Crystal	Space group	System	Theory	Remark	Result
a (111) superlattice of perovskite SrTiO3 and SrZrO3	-	1 and 1 cation planes in turn, stress-free, space group P21/c, pseudocubic axes a ≤ b ≤ c, single domain at 0 K and fixed strain	DFT (LDA)	the same calculation in r2SCAN+rVV10 missed its lab check; omits the quantum motion that keeps real SrTiO3 non-polar	⟨εs⟩ 62.2; out-of-plane static relative permittivity 57.4; static dielectric constant ε0 in the a direction 60.9; static permittivity εb 62.9; static permittivity parallel to the c axis 62.9
aqueous conversion of [Zn(C6H5O7)(H2O)3]⁻ (octahedral, singlet, ligand bound by 1 alcohol OH and 2 carboxyl O, protonated at coordinated alcohol O) to [Zn(C6H5O7)(H2O)4]⁻ (octahedral, singlet, ligand bound by 1 alcohol OH and 1 carboxyl O, protonated at coordinated alcohol O)	-	balanced by liquid water; ligand, in any protonation state: citrate	ωB97M-V/SMD//B3LYP-D4 with 12 explicit outer waters and a learned potential's vibrations	not checked against measurements; unsure by about 10 kJ/mol	standard Gibbs energy difference (products − reactants) at 25 °C 10.0 kJ mol⁻¹
H2O adsorbed on Rh(111) with an Cl precoverage of 6.0 nm⁻²	-	surface cell area 1.01 nm²	rev-vdW-DF2	-	smallest bond length between O of the adsorbate and Rh of the surface 2.23 angstrom; O–H bond length in the adsorbate 0.98 angstrom
SiH3OC(CH3)(CHC(CH3)(O))* on Si-terminated IrSi(011) (b < a < c setting)	-	-	detailed balance with unit sticking on optB88-vdW//rev-vdW-DF2	the same calculation in rev-vdW-DF2 missed its lab check on binding energies; a lower, chelated state may have been missed	log₁₀ of the desorption rate coefficient in s⁻¹ at 200 °C 0.7; log₁₀ of the desorption rate coefficient in s⁻¹ at 300 °C 4.0; log₁₀ of the desorption rate coefficient in s⁻¹ at 400 °C 6.2
gaseous La(NH2)2	-	name: diamidolanthanum	ωB97M-V//ωB97X-D3(BJ)	-	positive-ion energy change on relaxing from the neutral's geometry -0.16 eV; energy of the relaxed anion relative to the anion at the neutral geometry 0.02 eV
clean W(100) surface	-	one impact of a neutral 15 eV He atom, normally incident, aimed 1.65 Å from one top-layer W atom and 1.80 Å from another, substrate temperature 0 K, depths relative to the highest substrate atom, negative above it	r2SCAN molecular dynamics	one trajectory, not a mean	increase in potential energy at t = 76.7 fs 1.15 eV
amorphous In-Zn-O with In:Zn = 1:3	-	Zn atom (bonded to 4 O; 3.12 Å from the defect) at an O vacancy (charge 0; the missing O was bonded to 1 In and 3 Zn; nearest metals Zn at 1.8 Å, Zn at 1.8 Å, Zn at 1.8 Å, In at 2.2 Å and Zn at 3.1 Å)	HSE06 on r2SCAN geometries	such values missed their lab check; a learned potential made the glass; includes a lasting rearrangement of the glass	⁶⁷Zn quadrupolar coupling constant C_Q 11.1 MHz
cluster of 3 Mg atoms on the clean Ti termination of TiN(111)	-	most stable isomer not lying flat on the surface	DFT (PBEsol)	the slab's magnetism may be an artefact; the heaped form may be barely stable, or a saddle	minimum Mg–Mg distance within the cluster 3.05 angstrom; d_min(Ti_surf) 2.90 angstrom; total Hirshfeld spin moment of the cluster 0.2 μB; cluster adhesion energy referenced to the unrelaxed gas-phase cluster in its supported shape (positive means bound) 4.29 eV
aqueous-phase H2O2 oxidation of the Si-Si bond in a SiH2(OH)-Si(GeH3)3 cluster representing SiGe	-	stepwise oxidation mechanism, 3 additional explicit waters, etchant concentration 1 mol/L	B3LYP-D4/C-PCM	this method missed its lab check	G(top) − G(bottom) at 25 °C for the two points that set the ωB97M-V barrier 86.5 kJ mol⁻¹
rhombohedral AlLaO3	R-3c, rhombohedral	lanthanum–oxygen divacancy (V_La–V_O), most favourable atomic arrangement for each defect charge	DD-r2SCAN	rough, as the host's stress is far from linear; not checked against measurements	relaxation volume in charge state 0 -0.4 Å³
TiO2:Al (rutile, 2 Al_Ti + 1 V_O in 12 f.u.)	-	energetically preferred among sampled configurations, mechanically free	r2SCAN+rVV10	not checked against measurements	energy relative to 0.833 rutile TiO2 + 0.083 corundum Al2O3 154.6 meV per formula unit
α-cristobalite SiO2(101) with 4.9 single silanols per nm²	-	C atom (in C12H34N4Zr; bonded to 3 H and C; C-C 1.52 Å) of reacted Zr(NEtMe)4 (turned into C12H34N4Zr (with H2 from the slab, on O)), coverage 0.61 per nm²	r2SCAN ΔSCF on r2SCAN+rVV10 geometries	not checked against measurements; other products may be lower	core-level C 1s binding-energy shift (relative to C bonded to 3 H and C in gaseous Zr(NEtMe)4) 0.53 eV; initial-state part of the C 1s shift (relative to C bonded to 3 H and C in gaseous Zr(NEtMe)4) 1.02 eV; final-state (screening) part of the C 1s shift (relative to C bonded to 3 H and C in gaseous Zr(NEtMe)4) -0.49 eV
C2H4/β-Si3N4(0001) adsorption system with site densities of 6.0 per nm² for NH2 and 6.0 per nm² for NH	-	molecularly adsorbed at 0.67 per nm²	r2SCAN+rVV10	-	shortest non-bonded adsorbate H to surface H distance 2.40 angstrom; largest change in C-H bond length on adsorption 0.003 angstrom; largest-magnitude change in C-C bond length on adsorption (signed) 0.001 angstrom
CH2CH* → CH2C* + H* on Ir(211)	-	-	rev-vdW-DF2	not checked against measurements	ΔEr (each adsorbed species calculated separately) -0.17 eV
rhombohedral ZnInGaO4 (zinc indium gallium oxide)	R3m, rhombohedral	Pt substitutional on Ga, optimal growth conditions for doping, Pt at 0 eV and Ga at -3.53 eV on a chemical-potential scale where the pure elements are 0	r2SCAN with HSE06 band edges	not converged with the cell's size; not checked against measurements	formation energy at the VBM for charge state +2 0.61 eV
a-HfO2 (6.7 OH/nm²)	-	reaction O-H* + Hf(OtBu)4 → O-Hf(OtBu)3* + tBuOH (Hf(OtBu)4 = tetrakis(tert-butoxo)hafnium) at a full inhibitor layer of acetylacetone (enol) (bound by Hacac + OH* → C5H7O2* + H2O; 3.3 per nm²), supercell area 1.19 nm², p_gas = 10 Pa	transition-state theory on HSE06-D3(BJ)//r2SCAN+rVV10	not checked against measurements; crowded by its periodic images; from a constrained structure, not a true saddle; one patch of a glass that a learned potential made; with estimated vibrations	log10(k/s⁻¹) from the adsorbed state at 250 °C -31.8